Simulation summary

## P_i in amorphous Ta50C25N25, largest interstitial voids as initial sites, relaxed, arithmetic mean over sites
DFT (r2SCAN) results
remark: a learned potential made the glass
Bader charge of P (at the easiest hop's saddle): -0.61 e
Bader volume of P (at the easiest hop's saddle): 16.2 Å³
magnetic moment of P (at the easiest hop's saddle): 0 μB
distance from P to its nearest atom (at the easiest hop's saddle): 1.93 Å